compound, space group, theory, result
Ni2PtTe6, R-3, PET-OMAD-S (machine-learned potential), transverse sound velocity vt of the polycrystalline aggregate 1.489 km/s; Debye characteristic temperature from elastic data 176.0 K
SnCuPtZr, "F-43m, cubic", MACE-MPA-0 (machine-learned potential), lowest optical phonon frequency at Γ (imaginary shown as negative) 83.00 cm^-1